r2SCAN+rVV10 predicts that a-P9Se91 (remark: a learned potential made the glass; its conductivities tend to be high) has a Cahill-Pohl minimum thermal conductivity at 300 K of 0.24 W/(m K), a Cahill-Pohl minimum thermal conductivity at high temperature of 0.25 W/(m K), a longitudinal speed of sound of 2.06 km/s and a transverse speed of sound of 1.12 km/s.
r2SCAN+rVV10 gives a-(TiO2)0.936(Sc2O3)0.064 (remark: a learned potential made the glass) a Cahill-Pohl minimum thermal conductivity at 300 K of 1.2 W/(m K), a Cahill-Pohl minimum thermal conductivity at high temperature of 1.5 W/(m K), a longitudinal speed of sound of 6.59 km/s and a transverse speed of sound of 3.52 km/s.
r2SCAN+rVV10 gives amorphous Si75Sr25 oxynitride with 67% N (remark: a learned potential made the glass) a Cahill-Pohl minimum thermal conductivity at 300 K of 1.2 W/(m K), a Cahill-Pohl minimum thermal conductivity at high temperature of 1.4 W/(m K), a longitudinal speed of sound of 6.74 km/s and a transverse speed of sound of 3.74 km/s.
r2SCAN+rVV10 gives amorphous B70N30 at 2.633 g/cm³ (remark: a learned potential made the glass) a Cahill-Pohl minimum thermal conductivity at 300 K of 1.9 W/(m K), a Cahill-Pohl minimum thermal conductivity at high temperature of 4.1 W/(m K), a longitudinal speed of sound of 12.7 km/s and a transverse speed of sound of 7.74 km/s.
r2SCAN+rVV10 gives amorphous C74H26 at 2.023 g/cm³ (remark: a learned potential made the glass) a Cahill-Pohl minimum thermal conductivity at 300 K of 1.8 W/(m K), a Cahill-Pohl minimum thermal conductivity at high temperature of 3.2 W/(m K), a longitudinal speed of sound of 10.3 km/s and a transverse speed of sound of 5.75 km/s.
r2SCAN+rVV10 gives a-(SiO2)0.683(La2O3)0.183(MgO)0.098(K2O)0.037 (remark: a learned potential made the glass) a Cahill-Pohl minimum thermal conductivity at 300 K of 0.87 W/(m K), a Cahill-Pohl minimum thermal conductivity at high temperature of 0.96 W/(m K), a longitudinal speed of sound of 4.89 km/s and a transverse speed of sound of 2.68 km/s.
r2SCAN+rVV10 predicts that a-(ZrO2)0.56(TiO2)0.44 (remark: a learned potential made the glass) has a Cahill-Pohl minimum thermal conductivity at 300 K of 1.1 W/(m K), a Cahill-Pohl minimum thermal conductivity at high temperature of 1.3 W/(m K), a longitudinal speed of sound of 6.23 km/s and a transverse speed of sound of 3.22 km/s.
r2SCAN+rVV10 predicts that amorphous Ge5Te81Se14 (remark: a learned potential made the glass; its conductivities tend to be high) has a Cahill-Pohl minimum thermal conductivity at 300 K of 0.23 W/(m K), a Cahill-Pohl minimum thermal conductivity at high temperature of 0.23 W/(m K), a longitudinal speed of sound of 2.15 km/s and a transverse speed of sound of 1.13 km/s.
r2SCAN+rVV10 predicts that amorphous Si61Ca39 oxynitride with 45% N (remark: a learned potential made the glass) has a Cahill-Pohl minimum thermal conductivity at 300 K of 1.2 W/(m K), a Cahill-Pohl minimum thermal conductivity at high temperature of 1.5 W/(m K), a longitudinal speed of sound of 7.08 km/s and a transverse speed of sound of 3.92 km/s.
r2SCAN+rVV10 gives a-(TiO2)0.62(GeO2)0.27(ZrO2)0.11 (remark: a learned potential made the glass) a Cahill-Pohl minimum thermal conductivity at 300 K of 1.1 W/(m K), a Cahill-Pohl minimum thermal conductivity at high temperature of 1.4 W/(m K), a longitudinal speed of sound of 6.10 km/s and a transverse speed of sound of 3.27 km/s.
r2SCAN+rVV10 gives a-(ZrO2)0.87(Al2O3)0.13 (remark: a learned potential made the glass) a Cahill-Pohl minimum thermal conductivity at 300 K of 1.2 W/(m K), a Cahill-Pohl minimum thermal conductivity at high temperature of 1.4 W/(m K), a longitudinal speed of sound of 6.34 km/s and a transverse speed of sound of 3.38 km/s.
r2SCAN+rVV10 predicts that amorphous Ti53Nb37La10 oxide (remark: a learned potential made the glass) has a Cahill-Pohl minimum thermal conductivity at 300 K of 0.99 W/(m K), a Cahill-Pohl minimum thermal conductivity at high temperature of 1.1 W/(m K), a longitudinal speed of sound of 5.37 km/s and a transverse speed of sound of 2.85 km/s.